crystal; symmetry; system; theory; remark; result; expt.
Cs2CF6; P-4, No. 81; -; r²SCAN; -; volume per atom 21.5 A^3/atom; -
chalcopyrite LiAlTe2; -; -; HSE; -; calculated energy band gap 3.13 eV; -
KTa(BO3)2; R-3, No. 148; -; r2SCAN+rVV10; -; calculated energy band gap 3.97 eV; -
Si: silicon with 3 B and 1 Ga added, and 3 Si removed, structure 69a0db; -; -; our DFT code (PBEsol); -; total energy change from the initial state 0.32 eV; -
CuBr doped to 10^20.5 cm⁻³ with lithium and grown at 100 °C with the anion chemical potential a fraction 1 of the way from the anion-poor to the anion-rich limit; -; -; HSE (33% exact exchange) with PBEsol spin-orbit shift; -; acceptor transition level relative to the VBM 0.238 eV; -
BaSrSb; I4/mmm; (110) surface; RPBE; -; RPBE molecular adsorption energy of NH3 -0.67 eV; -
CsCaBi; P4/nmm; -; evGW0; -; calculated energy band gap 1.99 eV; -
M'-GdTaO4; -; -; r²SCAN; -; "crystal density 8.81 g cm⁻³; formation energy with respect to competing phases -63 meV atom⁻¹; energy of cohesion 7.40 eV atom⁻¹"; -
Be4B; P4/nmm, No. 129; -; r²SCAN; -; "crystal density 1.98 g cm⁻³; formation energy with respect to competing phases 16 meV atom⁻¹; energy of cohesion 4.29 eV atom⁻¹; density of states at the Fermi level 0.09 per eV per atom"; density 1.94 g/cm³ (tetragonal, theoretical density)
α-Li2O; -; -; r²SCAN; -; crystal density 2.06 g cm⁻³; density 2.013 g/cm³ (given as specific gravity)
Ti6Sn2C5; P-3m1, No. 164; -; r²SCAN; -; E_f -0.82 eV atom⁻¹; -
Li2Ce4N4S3(103); I4/mmm, No. 139; -; r2SCAN+rVV10; -; γ_surf 1.13 J/m^2; -
B2 LuIr; Pm-3m; (211) surface; r²SCAN; -; work function Φ 3.47 eV; -
YbPtSi; Pnma, No. 62; -; r²SCAN; -; volume per atom 18.2 A^3/atom; -
Na2SO3; P-3, No. 147; -; r²SCAN; -; total magnetic moment per atom 0.00 Bohr magnetons per atom; -
NaCuZnS2; P3m1, No. 156; -; r²SCAN; -; volume per atom 18.1 A^3/atom; -
HfPd; Pmma, No. 51; -; r2SCAN+rVV10; -; volume per atom 17.9 A^3/atom; -
CaTe; P63/mmc; -; r2SCAN+rVV10; -; E_f -1.88 eV atom⁻¹; CaTe (B1, Fm-3m): formation enthalpy -263.6 kJ/mol, or -1.366 eV/atom (298.15 K)
ThPt3Al2; P6/mmm, No. 191; -; r2SCAN+rVV10; -; "crystal density 13.60 g cm⁻³; formation energy with respect to competing phases 103 meV atom⁻¹; energy of cohesion 6.44 eV atom⁻¹; density of states at the Fermi level 0.47 per eV per atom"; -
Cs3Sc2I9; P6_3/mmc, No. 194; -; r2SCAN+rVV10; -; volume per atom 42.8 A^3/atom; -
Sc4O5S; P-3m1; -; r²SCAN; -; volume per atom 12.2 A^3/atom; -
LaZrTaO6; P312; -; r2SCAN+U, scaled to measurement; -; Mn⁴⁺ ²E emission energy (r2SCAN+U) 1.86 eV; -
GaSb doped to 10^18.85 cm⁻³ with zinc, grown at 625 °C in 10^−3 bar of hydrogen with the anion chemical potential a fraction 1 of the way from the anion-poor to the anion-rich limit, and subsequently annealed at 500 °C; -; -; VASP (PBEsol with hybrid band edges); in holes, at the solubility limit; log10 doping limit (cm⁻³) 20.43; -
Be ZIF with Br at position 2 and H at 4 and 5; -; -; our DFT code (PBE-D3); -; "bulk modulus under hydrostatic strain 15.9 GPa; low-frequency dielectric constant 2.33; ρ_calc 1.54 g cm⁻³"; -
chalcopyrite CuBTe2; -; -; r2SCAN+rVV10; -; total magnetic moment per atom 0.00 Bohr magnetons per atom; -
PbAsO3Cl; P-3; (0001) surface; r2SCAN+rVV10; -; "semilocal IP 7.16 eV; semilocal electron affinity χ = E_vac − EC 4.12 eV"; -
Sr3Pd2As3(010); Cmcm, No. 63; -; r²SCAN; -; work function Φ 3.30 eV; -
Lu3InSe6; R-3, No. 148; -; r2SCAN+rVV10; -; calculated energy band gap 1.76 eV; -
BaSc4Au3Sn(001); P4/nmm, No. 129; -; r²SCAN; -; γ_surf 0.26 J/m^2; -
K2Mg2(SO4)3; P213; -; r²SCAN; -; total magnetic moment per atom 0.00 Bohr magnetons per atom; -
MgMoO4·H2O; C2/c, No. 15; -; r²SCAN; -; "energy gain on self-trapping of an excess electron 1.00 eV; separation between the self-trapped electron level and the bottom of the conduction band 2.27 eV; E_CBM − E_level for an electron self-trapped on molybdenum 2.27 eV"; -
Ba2MgBi2; Ibam; -; HSE; -; calculated minimum vertical gap between the valence and conduction bands 1.06 eV; -